{"formula": "Cu", "sg": "Fm-3m", "case": "(111) cleavage with Fe replacing Cu atoms at the fracture plane, 4.52 Fe per nm² or 1 per 4 primitive cells of the plane, neutral cell, cut between atomic planes 2.06 Å apart", "xc": "r²SCAN+rVV10 on r²SCAN geometries", "remark": "the same calculation in r2SCAN missed its lab check", "change in the relaxed work of separation per Fe atom (its segregation energy from the crystal to the new surface, negative if it embrittles) [eV]": 0.10, "relative change in the relaxed work of separation (from the pure crystal's) [%]": 1.9}